## dissociative attachment process e + SeO$_{2}$(OH) → O⁻ + SeO(OH) in the gas phase
ωB97M-V//ωB97X-D3(BJ) results
remark: not checked against measurements
thermochemical threshold energy at 0 K: 0.96 eV